DFT results

tetragonal PbGe7 (lead germanide) [P-4m2, #115]; GFN1-xTB (tight binding); lowest zone-centre optic mode frequency (negative when imaginary): 29.05 cm^-1
triclinic C9H6FeO8 [P-1, #2], P = 0.5 GPa; HSE06+D3(BJ); lowest zone-centre optic mode frequency (negative when imaginary): 39.27 cm^-1
hexagonal HgZnS2 (mercury zinc sulfide) [P6_3mc, #186]; PET-OMat-S (machine-learned potential); lowest zone-centre optic mode frequency (negative when imaginary): 25.55 cm^-1
trigonal AgGaO2 (silver gallium oxide) [P3m1, #156]; PBEsol; lowest zone-centre optic mode frequency (negative when imaginary): -42.97 cm^-1
Ni3CuAl6 [P3m1]; EAM (force field); lowest zone-centre optic mode frequency (negative when imaginary): 49.42 cm^-1
KBaBi [F-43m]; PET-MAD-S 1.6+D3(BJ) (machine-learned potential); lowest zone-centre optic mode frequency (negative when imaginary): 83.63 cm^-1
orthorhombic C3Pb3Si2 [Fmm2, #42]; MACE-MPA-0 (machine-learned potential) (remark: doubtful: it relaxed to a cell whose proportions differ from the given one's by over 8%); lowest zone-centre optic mode frequency (negative when imaginary): -120.5 cm^-1
hexagonal Zr2FeZn3 intermetallic [P6_3/mmc, #194]; PBEsol; lowest zone-centre optic mode frequency (negative when imaginary): 97.59 cm^-1
tetragonal MgSn4Te5 (magnesium tin telluride) [I4/m, #87]; MACE-MPA-0 (machine-learned potential); lowest zone-centre optic mode frequency (negative when imaginary): -37.85 cm^-1
tetragonal Cl4FNa5 [I4/mmm, #139]; SevenNet-l3i5+D3(BJ) (machine-learned potential); lowest zone-centre optic mode frequency (negative when imaginary): -109.3 cm^-1
tetragonal PbS2 (lead sulfide) [P4/nmm, #129]; PBEsol; lowest zone-centre optic mode frequency (negative when imaginary): 17.41 cm^-1
hexagonal Rb2AgCuTe2 (rubidium silver copper telluride) [P-6m2, #187]; r2SCAN; lowest zone-centre optic mode frequency (negative when imaginary): 33.06 cm^-1
Li4MnPd5 [P4/mmm]; SevenNet-l3i5 (machine-learned potential) (remark: not the ground state); lowest zone-centre optic mode frequency (negative when imaginary): 55.53 cm^-1
cubic CoPd7 intermetallic [Fm-3m, #225]; PET-OMat-S (machine-learned potential); lowest zone-centre optic mode frequency (negative when imaginary): 66.09 cm^-1
monoclinic CdGeLi2S3Se [Cm, #8]; PET-OMat-S (machine-learned potential); lowest zone-centre optic mode frequency (negative when imaginary): 66.18 cm^-1
monoclinic LaZnSi2 (lanthanum zinc silicide) [P2_1/m, #11]; SevenNet-0 (machine-learned potential); lowest zone-centre optic mode frequency (negative when imaginary): -41.64 cm^-1
orthorhombic MoSeTe [Pmn2_1, #31]; PBEsol; lowest zone-centre optic mode frequency (negative when imaginary): 103.6 cm^-1
tetragonal AsCsNa2O4 [I-42m, #121]; PET-MAD-S 1.6 (machine-learned potential); lowest zone-centre optic mode frequency (negative when imaginary): 79.29 cm^-1
tetragonal CrReO6 (chromium rhenium oxide) [P4/mmm, #123]; CHGNet 0.3.0 (machine-learned potential); lowest zone-centre optic mode frequency (negative when imaginary): -380.0 cm^-1
tetragonal Np2Pt2Sn intermetallic [P4/mbm, #127]; MACE-MPA-0 (machine-learned potential); lowest zone-centre optic mode frequency (negative when imaginary): 44.55 cm^-1
rhombohedral TiRu4NiAl2 intermetallic [R-3m, #166]; SevenNet-l3i5 (machine-learned potential); lowest zone-centre optic mode frequency (negative when imaginary): 107.3 cm^-1
Y2AgZn4Ga3 [P-4m2]; HSE06; lowest zone-centre optic mode frequency (negative when imaginary): 62.53 cm^-1
trigonal CsHg2PRbSb [P-3m1, #164]; PET-OMat-S (machine-learned potential); lowest zone-centre optic mode frequency (negative when imaginary): 17.03 cm^-1
tetragonal OsAl2B2 (osmium aluminum boride) [P4/mbm, #127]; SevenNet-0 (machine-learned potential); lowest zone-centre optic mode frequency (negative when imaginary): 100.1 cm^-1
trigonal BaCd2P2 (barium cadmium phosphide) [P-3m1, #164], +3% (11-20) biaxial strain; PET-OMAD-S (machine-learned potential); lowest zone-centre optic mode frequency (negative when imaginary): 62.90 cm^-1
BaOsSbO6 [P312]; SevenNet-0 (machine-learned potential); lowest zone-centre optic mode frequency (negative when imaginary): 80.82 cm^-1
rhombohedral BrClIn2O6 [R3m, #160]; PBEsol; lowest zone-centre optic mode frequency (negative when imaginary): 26.85 cm^-1; ε∞ (isotropic average): 4.005; static refractive index n(0) averaged over directions: 2.001; linear birefringence (e-ray index minus o-ray index): -0.197
YAg [Cmcm]; PET-OMat-S (machine-learned potential); lowest zone-centre optic mode frequency (negative when imaginary): 85.75 cm^-1
orthorhombic CsRbAgBi intermetallic [Ama2, #40]; PET-MAD-S 1.6 (machine-learned potential); lowest zone-centre optic mode frequency (negative when imaginary): 24.46 cm^-1
rhombohedral Sr2CoGe (strontium cobalt germanide) [R3m, #160]; MACE-MPA-0 (machine-learned potential); lowest zone-centre optic mode frequency (negative when imaginary): 69.78 cm^-1
Ta3Ru4Ti [I4/mmm]; PET-OMat-S (machine-learned potential); lowest zone-centre optic mode frequency (negative when imaginary): 88.49 cm^-1
CdZn7S7Se [P3m1]; PET-MAD-S 1.6 (machine-learned potential); lowest zone-centre optic mode frequency (negative when imaginary): 25.75 cm^-1